Computed values

aqueous-phase reaction of SiF3-OH with water that breaks the Si–O bond, pure water, 3 explicit water molecules added, via the associative pathway
functional: ωB97M-V/SMD//B3LYP-D4
remark: this method missed its lab check
Gibbs energy barrier at 25 °C (largest rise from the reactants or any minimum reached first): 20.4 kJ/mol
log10 of the Eyring rate per bond in s⁻¹ (25 °C, in pure water): 9.2

α-Al2O3 (0001), clean surface, reaction Al* + 3 CF3COOH(g) → Al vacancy holding 3 H + Al(CF3COO)3(g) at a top Al atom (originally bonded to 3 O), 1.37 nm² supercell
functional: ωB97M-V//r2SCAN+rVV10
remark: r2SCAN+rVV10 missed its lab check on which materials etch
overall reaction energy per atom removed: -1.91 eV

Ti at the Σ3 (111) symmetric tilt boundary about [1-10] in bcc Mo, on Mo sites, solute coverage 2.91 atoms/nm²
functional: LAK + Landauer transport
remark: the same calculation in r2SCAN missed its lab check on pure metals' clean boundaries; the solute hardly binds there; the solute's site lies off the boundary plane; may not be converged
specific resistance added to the clean boundary's: 0.040 fΩ m²
specific resistance: 0.847 fΩ m²
mean electron reflection probability: 49.6 %
Landauer conductance per area: 0.5859 ×10¹⁵ S/m²

amorphous ternary oxide containing indium and gallium in a mole ratio of 1 to 5, In atom (neighbours O at 2.08, 2.09, 2.13, 2.18 and 2.20 Å; nearest metal Ga at 2.88 Å; 2.38 Å from the defect) at an O vacancy (charge +2; the missing O was bonded to 1 In and 2 Ga; nearest metals Ga at 2.0 Å, In at 2.4 Å, Ga at 2.5 Å, Ga at 3.4 Å and Ga at 3.7 Å)
functional: r2SCAN
remark: not checked against measurements; a learned potential made the glass; the structure isn't a minimum in HSE06; includes a lasting rearrangement of the glass; without the cell's charged background, about 0.2 eV higher per unit of positive charge; with the core hole its sign may differ
initial-state In 1s binding-energy shift (relative to its element's mean in the defect-free film): 0.63 eV
initial-state In 1s binding-energy shift (relative to the same atom without the defect): 0.55 eV